DFT results

Within mBEEF, cubic V12CoPd3 (Fm-3) (remark: doubtful: it includes the strain energy of another functional's geometry) is found to have a mixing energy relative to V3Co and V3Pd in the Pm-3n structure of -0.594 meV per atom.